alpha-silver(II) sulfate [C2/c]; r²SCAN; energy above the convex hull 0.0 meV atom⁻¹; cohesive energy of the solid 3.88 eV per atom; ρ 4.30 g cm⁻³
beta-potassium bismuth sulfide; r2SCAN+rVV10; energy above the convex hull 0.0 meV atom⁻¹; cohesive energy of the solid 3.36 eV per atom; ρ 4.84 g cm⁻³; formation enthalpy with spin-orbit coupling -0.863 eV per atom
orthorhombic NbO(PO4) (niobium oxyphosphate) [Pna2_1]; r²SCAN; energy above the convex hull 0.0 meV atom⁻¹; cohesive energy of the solid 6.12 eV per atom; ρ 3.33 g cm⁻³
monoclinic BiKO2 [C2/c]; r²SCAN; energy above the convex hull 0.0 meV atom⁻¹; cohesive energy of the solid 3.70 eV per atom; ρ 6.08 g cm⁻³; formation enthalpy with spin-orbit coupling -1.406 eV per atom
monoclinic Al2K2O3F2 [C2/m]; r²SCAN; energy above the convex hull 23 meV atom⁻¹; cohesive energy of the solid 5.25 eV per atom; ρ 2.60 g cm⁻³
orthorhombic Sn3Ti2O10 [Cmm2]; r²SCAN; energy above the convex hull 32 meV atom⁻¹; cohesive energy of the solid 5.59 eV per atom; ρ 5.93 g cm⁻³; formation enthalpy with spin-orbit coupling -2.415 eV per atom
Al2Ge2O7 [P21/c]; r²SCAN; energy above the convex hull 73 meV atom⁻¹; cohesive energy of the solid 5.60 eV per atom; ρ 4.14 g cm⁻³
tetragonal Cu2YO4 [I4_1/a]; r²SCAN; energy above the convex hull 0.0 meV atom⁻¹; cohesive energy of the solid 5.23 eV per atom; ρ 6.12 g cm⁻³
anti-bixbyite magnesium phosphide; r²SCAN; energy above the convex hull 0.0 meV atom⁻¹; cohesive energy of the solid 3.20 eV per atom; ρ 2.07 g cm⁻³ [measured: density = 2.055 g/cm³]
tetragonal MoTaMgO6 [P4_2nm]; r2SCAN+U; energy above the convex hull 43 meV atom⁻¹; ρ 6.54 g cm⁻³; formation enthalpy with spin-orbit coupling -2.717 eV per atom
monoclinic HgO2 (mercury peroxide) [C2/m]; r2SCAN+rVV10; energy above the convex hull 320 meV atom⁻¹; cohesive energy of the solid 2.15 eV per atom; ρ 9.05 g cm⁻³; formation enthalpy with spin-orbit coupling 0.003 eV per atom
triclinic CrMgSF5 [P-1]; r2SCAN+U; energy above the convex hull 186 meV atom⁻¹; ρ 3.11 g cm⁻³
rhombohedral MoCaF6 [R-3]; r2SCAN+U; energy above the convex hull 0.0 meV atom⁻¹; ρ 3.18 g cm⁻³
triclinic MgMoO4·H2O [P-1]; r²SCAN; energy above the convex hull 0.0 meV atom⁻¹; cohesive energy of the solid 4.93 eV per atom; ρ 3.17 g cm⁻³
orthorhombic Fe2RbSe3 [Cmcm]; r2SCAN+rVV10; energy above the convex hull 0.0 meV atom⁻¹; cohesive energy of the solid 3.92 eV per atom; ρ 4.64 g cm⁻³
trigonal CdMgSeS [P3m1]; r2SCAN+rVV10; energy above the convex hull 64 meV atom⁻¹; cohesive energy of the solid 3.38 eV per atom; ρ 4.05 g cm⁻³